Simulation summary

formula, symmetry, case, method, remark, result, experiment
Pd3P2S8, P-3m1, "2D sheet, 1 layer thick", PBE+D3(BJ), -, E_vac − E_CBM 4.58 eV, -
MoSeTe, P63mc, -, DFT (LDA), -, electron band mass 0.47 m0, -
VTaC2, -, "film, in (11-20) orientation,, around 9 Å thick, {110} surface in the parent cubic setting, substitutional Mo on the outermost V sites", DFT-PBE, -, density of electronic states g(E) within roughly 0.2 eV on either side of the Fermi level 0.468 states/eV per atom, -
ordered InSe0.625S0.375, Cm, "2D sheet, 1 layer thick", PET-OMAD-S+D3(BJ) (machine-learned potential), -, cleavage energy 0.48 J m-2, -
Ni2B, I4/mcm, "(100) surface, 7.5 Å film", DFT-PBEsol, doubtful: it includes the strain energy of another functional's geometry, specific surface energy 3.15 J m-2, -
Nb3Co5Ni3, Cm, -, DFT-PBE, -, calculated band-gap energy 0.00 eV, -
CuNbO3 (11-20), R-3c, 10.3 Å slab, DFT-PBEsol, -, specific surface energy 0.74 J m-2, -
wurtzite AlN (10-10), -, 16.2 Å slab, PBE+D3, -, E_vac − E_CBM 2.75 eV, AlN (P63mc): electron affinity 1.9 eV
RuCuAl4, I422, -, PET-OMat-S (machine-learned potential), -, lowest zone-center optical phonon frequency (negative if imaginary) 101.7 cm^-1, -
CoCuAl2, P4/mmm, -, DFT-PBEsol, -, magnetic moment 0.08 Bohr magnetons per atom, -
Zn2Cd3S3Se2, Cm, -, revPBE+D3(BJ), -, mh* (harmonic average over directions) 0.283 m0, -
In2AlGaO6, R3, "neutral aluminum vacancy, 40-atom simulation cell", DFT-PBEsol, -, total magnetization of the cell 3 Bohr magnetons; largest single-site spin moment (m_max) 0.283 Bohr magnetons, -
Mg6CdZnO8, P2/m, -, DFT (r2SCAN), -, formation energy -2.59 eV per atom, -
YScO3, P21/m, "(010) surface, 7.5 Å film", DFT (r2SCAN), -, E_vac − E_CBM 1.20 eV, -
Mg2CdO3 (010), Immm, 6.7 Å slab, rVV10, -, E_vac − E_CBM 3.42 eV, -
GaSb (100), I-4m2, 16.6 Å slab, DFT-PBE, -, mean nearest-neighbour distance 2.855 Å; z_max − z_min of the slab's atomic positions 14.33 Å; shortest interatomic contact 2.831 Å, -
BaSrCuO3, Pmmn, "(100) surface, 7.4 Å film", vdW-DF2, -, density of electronic states g(E) within roughly 0.2 eV on either side of the Fermi level 0.156 states/eV per atom; largest single-site spin moment (m_max) 0.000 Bohr magnetons, -
SnSi5, P31m, "neutral hydrogen interstitial, 36-site supercell, μ_Si at the Si-rich limit", PW91, doubtful: it includes the strain energy of another functional's geometry, energy of formation 1.13 eV, -
Ba2SnTiO6, Fm-3m, "neutral oxygen self-interstitial, 30-atom simulation cell", DFT-PBE, -, maximum change in position of a host atom 0.546 Å, -
TiWO5 (100), Pmn21, 9.4 Å slab, DFT-PBE, -, E_vac − E_CBM 5.29 eV, -
B1 BaSe (001), -, 13.1 Å slab, TPSS, -, E_vac − E_CBM 2.29 eV, "BaSe (cubic, Fm-3m): electron affinity 0.95 eV (298 K)"
Ba5SrGaBiO2, Pmm2, -, SevenNet-l3i5 (machine-learned potential), doubtful: the cell and its end members may not have kept one structure, formation energy referenced to the P4/mmm phases of Ba6GaBiO2 and Sr6GaBiO2 7.631 meV/atom, -
rock-salt CaSe, Fm-3m, "(001) surface, 14.9 Å film", SevenNet-l3i5 (machine-learned potential), -, specific surface energy 0.35 J m-2, -
rocksalt SnSe (110), -, 14.9 Å slab, DFT-PBEsol, -, mean nearest-neighbour distance 2.865 Å; z_max − z_min of the slab's atomic positions 12.38 Å; shortest interatomic contact 2.810 Å, -